Q: What does RPBE//rev-vdW-DF2 give for 1,3-CHD* → cyclo[CH2CHCHCHCHCH]* + H* on the Ni(111) surface (chd: 1,3-cyclohexadiene)?
A: The activation barrier from the adsorbed reactant is 0.30 eV and the energy of the transition state relative to the gas-phase reactant is 0.18 eV.

Q: What does RPBE//rev-vdW-DF2 give for CH2CHCHCCH2* -> CH2CCHCCH2* + H* on PtSi(011) with Si termination, in the b < a < c setting?
A: The activation barrier from the adsorbed reactant is 1.98 eV and the energy of the transition state relative to the gas-phase reactant is -0.02 eV.

Task: estimate the rev-vdW-DF2 result for the elementary step HCN* → CH* + N* on CH-precovered Ir(111) (5.8 CH/nm²) (periodic surface cell of 1.03 square nanometres) (remark: this method missed its lab check on clean surfaces' barriers).
Answer: activation barrier from the adsorbed reactant 1.30 eV, reverse activation barrier from the separately adsorbed products 1.78 eV, energy of the transition state relative to the gas-phase reactant 0.35 eV and energy of the transition state less that on the clean surface, both relative to the gas 0.91 eV

Task: estimate the rev-vdW-DF2 result for fluorine abstraction from adsorbed Al(CH3CH(CH2)CH3)3F by the aluminum/rhodium-terminated (110) face of RhAl to leave Al(CH3CH(CH2)CH3)3 and F on the surface (remark: this method missed its lab check).
Answer: activation barrier from the adsorbed reactant 1.13 eV

Task: estimate the r2SCAN+rVV10//rev-vdW-DF2 result for SiIN(CH3)2* → SiN(CH3)2* + I* on the Si-terminated tetragonal WSi2(112) surface (remark: the same calculation in rev-vdW-DF2 missed its lab check).
Answer: activation barrier from the adsorbed reactant 0.11 eV

Q: What does r2SCAN+rVV10//rev-vdW-DF2 give for CH2NHC* → CHNHC* + H* on Ru(10-11) (remark: the same calculation in rev-vdW-DF2 missed its lab check)?
A: The activation barrier from the adsorbed reactant is 0.35 eV.

Q: What does RPBE//rev-vdW-DF2 give for CHCHO* → C2H2* + O* on Mo(321)?
A: The activation barrier from the adsorbed reactant is 0.45 eV.

Q: What does RPBE//rev-vdW-DF2 give for the reaction Al(hfac)(CH3)2* → Al(hfac)(CH3)* + CH3* on Cu(111) (hfac: hexafluoroacetylacetonate) (remark: the reactant is unbound in this method, so this means little)?
A: The activation barrier from the adsorbed reactant is 1.86 eV.